Compound	Symmetry	Case	Functional	Remark	Result
gaseous MoCl5(NHMe2)	-	name: pentachloro(dimethylamine)molybdenum	G0W0@ωB97X-D3(BJ)//ωB97X-D3(BJ)	not checked against measurements	vertical ionization energy from occupied level 7 (counted from the HOMO, degenerate levels as one) 12.2 eV; vertical ionization energy from occupied level 8 (counted from the HOMO, degenerate levels as one) 12.4 eV; vertical ionization energy from occupied level 9 (counted from the HOMO, degenerate levels as one) 13.2 eV; vertical ionization energy from occupied level 10 (counted from the HOMO, degenerate levels as one) 13.5 eV; vertical ionization energy from occupied level 11 (counted from the HOMO, degenerate levels as one) 13.9 eV; vertical ionization energy from occupied level 12 (counted from the HOMO, degenerate levels as one) 14.0 eV
reaction Ru(C2H5)Cp(CO)2* → Ru(cyclo[CCHCHCHCH])(C2H5)(CO)2* + H* on Ru(10-15) precovered with 8.9 O per nm²	-	lateral cell area: 1.69 nm²	harmonic transition-state theory on r2SCAN+rVV10//rev-vdW-DF2	the same calculation in rev-vdW-DF2 missed its lab check on clean surfaces' barriers; the layer rearranges into a higher form than its reference, and a lower one may exist; the layer has a lower arrangement that the search missed; the search may have missed a lower arrangement of the layer; may be too fast, as any rise to the separated fragments isn't counted	log10(kf/s⁻¹) at 200 °C 7.5; log10(kf/s⁻¹) at 300 °C 8.6; log10(kf/s⁻¹) at 400 °C 9.3
gaseous SeMe(tBu)	-	name: (tert-butyl)(methyl)selenium	ωB97M-V//ωB97X-D3(BJ)	not checked against measurements; the ion is at best metastable	adiabatic electron affinity (anion is a weakly bound complex of fragments) -0.49 eV
RhAl	Pm-3m	lithium impurity atoms dissolved, chemical potentials bounded by the elemental phases or spontaneous vacancy formation, competing compounds not considered	optB86b-vdW on r2SCAN geometries	the same calculation in r2SCAN missed its lab check; this route is in doubt	equilibrium activation energy for diffusion by the Rh vacancy mechanism, relative to its most stable site (Rh-rich limit) 8.11 eV; equilibrium Ea for Rh-vacancy-assisted diffusion from the ground-state site, Al-rich 3.27 eV
reactant complex of the gas-phase oxidative addition Ru(cod)(CO)2 + H2O → RuH(cod)(OH)(CO)2	-	singlet; cod: 1,5-cyclooctadiene	ωB97X-D3(BJ)	-	relative entropy at 298 K and 1 bar (vs. separated reactants) -138.0 J/(mol K); Σq_Hirshfeld (atoms of reactant 1) -0.15 e
N-Al2Ga dangling bond near the polar Al0.25Ga0.75N/SiO2 interfaces	-	0.8 Å into the Al0.25Ga0.75N from interface 2, the N face, (000-1), of Al0.25Ga0.75N against SiO2, total charge 0, reaction: N-H + H′2 → N-H′ + HH′	r2SCAN+rVV10 + transition-state theory with a kT/h prefactor	one path at one site in one model; not checked against measurements	log10(k_forward [s⁻¹]), ZPE included, at 125 °C -5.3; log10(k_forward [s⁻¹]), ZPE included, at 400 °C 2.4; decadic logarithm of the ZPVE-corrected rate constant of the reverse reaction in s⁻¹ at 125 °C -5.3; decadic logarithm of the ZPVE-corrected rate constant of the reverse reaction in s⁻¹ at 400 °C 2.4
EtSH adsorbed on α-quartz SiO2(0001) with 9.7 F per nm²	-	coverage 0.70 per nm², intact	r2SCAN+rVV10	-	shortest nonbonded S···Si distance between adsorbate S and surface Si 3.62 Å
Mo	Im-3m	(100) cleavage through a layer of interstitial H, hydrogen sheet concentration 5.03/nm², equivalent to 1 in every 2 primitive planar cells, neutral supercell, split at an interlayer distance of 1.58 Å	r2SCAN	r2SCAN probably overstates the clean faces' magnetism	normal traction Tn at rigid opening δ = 0.25 Å 25.1 GPa; normal traction Tn at rigid opening δ = 0.45 Å 34.1 GPa; normal traction Tn at rigid opening δ = 0.65 Å 36.8 GPa; normal traction Tn at rigid opening δ = 0.9 Å 35.1 GPa; normal traction Tn at rigid opening δ = 1.4 Å 25.2 GPa; normal traction Tn at rigid opening δ = 2.2 Å 10.4 GPa
4H-SiC	-	interstitial O atom paired with an interstitial H atom, spin magnetic moments of 1 and 0 μB in charge states 0 and -1, respectively, metastable in charge state 0	r2SCAN	one charge is never the lowest (negative U); such barriers missed their lab check, and real ones can be far lower	classical electron capture barrier at charge 0 from the configuration coordinate diagram 0.91 eV
SiH2F on the mixed cobalt/silicon-terminated CoSi2 (110) surface	-	-	rev-vdW-DF2	this method missed its lab check	ΔEf (vs. HF(g), SiH4(g), H2(g)) -2.15 eV
gaseous Ti(OMe)4(SMe2)	-	name: (dimethyl sulfide)tetramethoxotitanium	PBE0-D3(BJ)//ωB97X-D3(BJ)	not checked against measurements	first vertical ionization energy 8.33 eV; adiabatic IP 7.45 eV; adiabatic electron affinity EA_ad 0.39 eV; vertical detachment energy (VDE) of the anion 1.09 eV
H substituting for one Si atom at a depth of 4.6 Å in Si/Ti-terminated C54-TiSi2(131)	-	axes a < b < c, H sits at the side of the vacancy, whose formation is included	BEEF-vdW on rescaled rev-vdW-DF2 geometries	the same calculation in rev-vdW-DF2 missed its lab check on pure metals	substitutional formation energy of H on the Si site relative to ½ H2(g) and bulk Si 2.36 eV
RuAl	Pm-3m	antisite disorder, long-range order parameter 0.00, where 1 is ordered and 0 random, begun with parallel moments, atoms at rest, averaged over directions, two spin channels in parallel	LDA + Kubo-Greenwood on PBEsol geometries	not checked against measurements; spin mixing could raise it; a cell changed shape, which a film might not allow; it may no longer have this structure; relaxed without spin	ρ_res 182 micro-ohm cm
formation of [V(H2PO4)(OH)(H2O)4]⁺ and H2O from [V(H2O)6]³⁺ and HPO4²⁻ in aqueous solution	-	ligand, in any protonation state: phosphate	PBE0-D3(BJ)/SMD//B3LYP-D4 with 12 explicit outer waters	the same calculation in ωB97M-V/SMD missed its lab check; the method's mean absolute error on like measurements is 3.3 log units	lg K for complex formation at 25 °C 6.3
wurtzite GaN	P63mc	Be on Ga's site next to Ge on Ga's site, charge 0, atom: N with 1 Ge at 1.86 Å, 1 Be at 1.93 Å and 2 Ga at 1.97 Å, 1.9 Å from the defect	PBEsol ΔSCF on r2SCAN geometries	such values missed their lab check	N 1s binding energy shift with respect to the pristine bulk 0.13 eV
Mo2C	Pbcn	interstitial N atom, ground-state site, kick-out geometry with N on the C site, N neighbors: 6 Mo and 1 C, matrix C shifted off-lattice, N source gas: N2	r2SCAN	not checked against measurements; the lowest interstitial has a host atom off its site, which may take a high barrier to reach; in the undisturbed crystal it would dissolve less, bind to vacancies more strongly and perhaps move faster	heat of solution without zero-point correction 0.63 eV; ZPE-corrected solution energy 0.65 eV